aqueous conversion of [VO2F2]⁻ (tetrahedral, singlet) to [VO2F2(H2O)]⁻ (trigonal bipyramidal, singlet), balanced by liquid water | ωB97M-V/SMD//B3LYP-D4 with no outer waters (remark: not checked against measurements) | standard Gibbs free energy change at 25 °C 26.5 kJ mol⁻¹
second transition state in the aqueous cleavage of the Si-Cl bond of SiCl(OH)2-Cl by acid hydrolysis with H3O⁺, 3 further explicit waters, etchant at 1 mol/L, associative path; at this point: Si-Cl breaks and H transfer | ωB97M-V/SMD//B3LYP-D4 | WBI(Si–Cl_leaving) 0.54 | charge of the central Si in Knizia's intrinsic atomic orbital scheme 1.63 e | IAO-derived partial atomic charge on the Cl being displaced -0.57 e
a-HfO2 with a surface OH coverage of 6.7 per nm², (cyclopentadienyl)tris(dimethylamido)hafnium adsorbed on a full inhibitor layer of acetic acid (bound by AcOH + OH* → C2H3O2* + H2O; 6.7 per nm²), less one molecule per cell,, 1.19 nm² cell | transition-state theory on optB88-vdW//r2SCAN+rVV10 (remark: not checked against measurements; a better pose may have been missed; one patch of a glass that a learned potential made; with estimated vibrations) | Arrhenius E_a for molecular desorption at 250 °C 0.90 eV | lg(k_des/s⁻¹), molecular desorption, T = 150 °C 8.4 | lg(k_des/s⁻¹), molecular desorption, T = 250 °C 10.5 | lg(k_des/s⁻¹), molecular desorption, T = 350 °C 11.8
bare Si0.5Ge0.5(100) in the p(2×2) buckled-dimer reconstruction, reaction PH3 → PH2* + H*, 1.22 nm² cell, gas at 10 Pa | transition-state theory on r2SCAN+rVV10 (remark: this method missed its lab check on sticking probabilities; a by-product's leaving isn't counted; a lower path may exist; one random arrangement of the alloy; the product can fall back, so it assumes a further step that takes 1 s) | common logarithm of the net per-site reaction rate in s⁻¹ at 150 °C, competition from other reactions ignored 4.6 | common logarithm of the net per-site reaction rate in s⁻¹ at 250 °C, competition from other reactions ignored 3.9 | common logarithm of the net per-site reaction rate in s⁻¹ at 350 °C, competition from other reactions ignored 1.8 | common logarithm of the net per-site reaction rate in s⁻¹ at 450 °C, competition from other reactions ignored 0.0
rutile MgF2 [P42/mnm], N on F's site | r2SCAN with HSE06 band edges (remark: an unsure finite-size correction; a charge may not be stable; the host's gap may be too narrow) | E(3+/2+) - E_VBM 1.97 eV | E_CBM - E(3+/2+) 7.50 eV
CH3C* → CH2C* + H* on Al/Sc-terminated Al3Sc(111) | optB88-vdW//rev-vdW-DF2 (remark: not checked against measurements) | ΔE_r (each adsorbed species calculated separately) -0.10 eV
As-doped 2H-MoS2 (P63/mmc) with 2.08% of S sites substituted (7.7×10²⁰ cm⁻³), bulk layered crystal, periodic array of neutral dopants, at the undoped r2SCAN+rVV10 lattice, no spin-orbit coupling | r2SCAN on r2SCAN+rVV10 geometries (remark: not checked against measurements) | Fermi level depth below the valence band maximum (undoped host, rigid-band approximation, same hole concentration) 0.382 eV | DOS(E_F) of the pristine host under equivalent rigid-band hole doping 3.4e+21 per eV per cm³
dipolar dissociation (DD) channel e⁻ + AlF2Br → F⁻ + [AlFBr]⁺ + e⁻ (gas phase) | PBE0-D3(BJ)//ωB97X-D3(BJ) (remark: not checked against measurements) | 0 K thermochemical limit for the reaction 11.23 eV
OH-terminated amorphous SiO2 (4.1 OH nm⁻²), band of the O-H stretch of hydrogen-bonded OH bonded to Si (the higher in wavenumber of 2 such; one mode per cell) at the reacting site before the step O-H* + Hf(NEtMe)4 → O-Hf(NEtMe)3* + HNEtMe, 1.5 nm² cell | r2SCAN+rVV10 (remark: one small patch, and a learned potential made the glass) | mean bond distance of the stretching bonds 0.972 Å | interatomic force constant along the bond axis, from the Cartesian Hessian 44.4 eV/Å² | H-bond length d(H···O) 1.90 Å
ScNiB4 [Pbam], r2SCAN structure, axes c < a < b | r2SCAN + Boltzmann transport with a constant relaxation time (remark: this method missed its lab check on Hall coefficients for a constant mean free path; the mean Hall coefficient's sign depends on the scattering that is assumed; so anisotropic that a polycrystal's value can lie far from the mean) | ordinary R_H at 295 K (H ∥ a, low-field limit, negative if electron-like) 0.028 ×10⁻¹⁰ m³/C | 295 K ordinary Hall coeff. (low field, B along b, − for electrons, + for holes) -0.898 ×10⁻¹⁰ m³/C | low-field ordinary Hall coefficient R_H at 295 K for B ∥ c 5.41 ×10⁻¹⁰ m³/C | 295 K ordinary Hall coeff. (low field, avg. over directions, − for electrons, + for holes) 1.51 ×10⁻¹⁰ m³/C
amorphous WO3 slab with a surface OH density of 4.1 per nm², modeling the native oxide on tungsten, reaction O-H* + MoO2(acac)2 → O-MoO(OH)(acac)2* (MoO2(acac)2 = bis(acetylacetonato)dioxomolybdenum), 1.46 nm² cell | ωB97M-V//r2SCAN+rVV10 (remark: not checked against measurements; one patch of a glass that a learned potential made) | reaction energy before product desorption, relative to the separated reactants -0.68 eV
amorphous SiCN:H dielectric whose H atomic fraction is 39% (represented by Si36N22C28H54), reaction Si-C + NH3 → Si-NH2 + H-C of one molecule with one Si-C bond, at one 1.89 Å bond picked for a low product, with the attacked Si bonded to 1 H, 1 N and 2 C, and the leaving C to 1 H and 3 Si at angles of 90°, 110° and 146° to the bond, before the molecule comes | r2SCAN+rVV10 (remark: the glass is a bond-switching model) | q_Bader(attacked Si) 2.83 e | q_Bader(leaving C) -2.11 e